Crystal  Symmetry  System  Theory  Result
Pb3CdSe4  C2/m, monoclinic  -  HSE  computed smallest direct gap 1.355 eV
Sc5InAlN7  R3m, rhombohedral  -  HISS  computed smallest direct gap 3.145 eV
AgNaSn2I6  R3  -  PBEsol+D3(BJ)  computed smallest direct gap 1.812 eV
zinc-blende SiGe  F-43m  +1% biaxial strain in the (111) plane  WC  computed smallest direct gap 1.284 eV
glaserite-type K3LuV2O8  -  -  HSE  computed smallest direct gap 5.233 eV
Sr3GeO5  P-43m  -  MS1  computed smallest direct gap 2.862 eV
Ba2ZrTiN4  P4mm, tetragonal  under biaxial strain of +2.4% in the (001) plane, other dimensions fixed  HSE  computed smallest direct gap 1.992 eV; total energy per atom referenced to zero strain 17.31 meV atom⁻¹; direction-averaged in-plane stress σ_ip (positive for tension) 6.459 GPa
NaGeAs  R3m, rhombohedral  in the unit cell of NaGeP  N12  computed smallest direct gap 1.451 eV